Computed values

1. pair of neutral Y and Ru atoms in vacuum, unrestricted formalism, lowest electronic state obtained: scalar-relativistic r2SCAN expectation value of the S² operator with the atoms 1.3 Å apart 0.75, expectation value of the S² operator with the atoms 1.4 Å apart 0.75, expectation value of the S² operator with the atoms 1.5 Å apart 0.75, expectation value of the S² operator with the atoms 1.6 Å apart 0.75, expectation value of the S² operator with the atoms 1.8 Å apart 0.75, expectation value of the S² operator with the atoms 2 Å apart 0.91
2. step in which adsorbed Al(CH<sub>3</sub>)<sub>3</sub> and adsorbed ScBr<sub>3</sub> react to give adsorbed Al(CH<sub>3</sub>)<sub>3</sub>Br and adsorbed ScBr<sub>2</sub> on Al/Sc-terminated Al<sub>3</sub>Sc(111): optB88-vdW//rev-vdW-DF2 (remark: this method puts whole depositions too far uphill; an adsorbate has partly split) reaction energy with each species adsorbed separately 1.05 eV
3. H interstitial near the interface of SiO<sub>2</sub> and Si<sub>0.75</sub>Ge<sub>0.25</sub>(001) strained to Si, host a-SiO<sub>2</sub>, depth from interface 1: 5.4 Å, bonded neighbors: 1 O at q = +1, 1 Si at q = -1: DFT (r2SCAN) (remark: one site in one model; its depth differs with its charge; the same calculation in HSE06 missed its lab check) spacing of the (q/q−1) and (q+1/q) charge transition levels, U_eff = ε(q/q−1) − ε(q+1/q), at q = 0 -0.59 eV
4. amorphous HfO<sub>2</sub> surface with an OH density of 6.7 nm⁻², reaction FC6H4NH2 → FC6H4NH2* (which only swaps a proton with the surface), supercell area 1.19 nm², p<sub>gas</sub> = 10 Pa: transition-state theory on ωB97M-V//r2SCAN+rVV10 (remark: r2SCAN+rVV10 missed its lab check on sticking probabilities; a lower path may exist; one patch of a glass that a learned potential made; the saddle may be that of another motion; the step only swaps a proton, and leaves the molecule whole) Arrhenius activation energy referenced to the adsorbed state at 250 °C 1.20 eV, common logarithm of the forward reaction rate coefficient (per second, from the adsorbed state) at 250 °C 1.5, log10(forward TOF / s⁻¹) at 250 °C, without the back reaction 0.7
5. ytterbium-doped zinc blende GaN, 33.3 at.% on the cation sublattice, relaxed lattice parameters and positions (zero stress), one Ga<sub>32</sub>Yb<sub>16</sub>N<sub>48</sub> SQS, no configurational averaging: DFT (LDA) (remark: not checked against measurements) unit-cell parameter a 4.661 Å
6. the reaction Si(CH3)(OCH(CH2N(CH3)2)(CH3))* → SiOCH(CH2N(CH3)2)(CH3)* + CH3* on Ni(111): harmonic transition-state theory on r2SCAN+rVV10//rev-vdW-DF2 (remark: the same calculation in rev-vdW-DF2 missed its lab check on barriers) log10 of the forward rate coefficient in s⁻¹ at 200 °C 1.5, log10 of the forward rate coefficient in s⁻¹ at 300 °C 3.5, log10 of the forward rate coefficient in s⁻¹ at 400 °C 4.9, log10 of the reverse reaction rate per site in s⁻¹ at unit coverages and 300 °C 5.4
7. 4H-silicon carbide, V<sub>C</sub> center, minimum-energy configuration at every charge state: DFT (r2SCAN) (remark: not checked against measurements) relaxation volume ΔV<sub>rel</sub> of the +1 charge state, Fermi energy at the valence band edge -0.8 Å³, V<sub>rel</sub> (q = +1, E<sub>F</sub> = CBM) -0.5 Å³, formation energy shift per percent of tensile biaxial (001) strain, q = +1, at E<sub>F</sub> = E<sub>V</sub> 17 meV/%, dE_f/dε for uniaxial stress ∥ [100] (ε > 0 in tension, q = +1, E<sub>F</sub> = E<sub>VBM</sub>, min. over orientations) -15 meV/%, formation energy change per unit tensile strain under [100] uniaxial stress, highest value over orientations, q = +1, E<sub>F</sub> at the valence band maximum 51 meV/%
8. zinc-blende SiGe in F-43m, C on Si's site next to a vacancy of Si, an ordered alloy, charge +1, spin 1/2, about Cs symmetry, nucleus: Ge with 3 Si at 2.40 to 2.43 Å, 4.16 Å from the atom with the most spin: DD-PBE0 on HSE06 geometries (remark: sensitive to the k-mesh) site spin magnetisation (Voronoi-cell integration) 0.160 electrons